Formula	Symmetry	System	Functional	Highest power factor normalised by the relaxation time at 300 K [×10¹⁰ W/(m K² s)]	Highest power factor normalised by the relaxation time at 600 K [×10¹⁰ W/(m K² s)]	Highest power factor normalised by the relaxation time at 900 K [×10¹⁰ W/(m K² s)]
CaBi₄O₉	P2/c, monoclinic	mobile holes (h⁺)	HSE06 with spin–orbit coupling	9.6	17	22